Q: What does DD-RSH-CAM give for aluminum on the titanium site in TiZrPb2O6 (space group R3m, rhombohedral) (remark: this method missed its lab check)?
A: The E(+/−) - E_VBM is 0.64 eV.

Q: What does r2SCAN give for silicon on the hafnium site in polar orthorhombic HfO2 (space group Pca21, orthorhombic) (net spin 1 μB at charge -1 and 0 μB at charge -2) (remark: this method missed its lab check)?
A: The E(−/2−) - E_VBM is 4.37 eV and the E_CBM - E(−/2−) is 0.57 eV.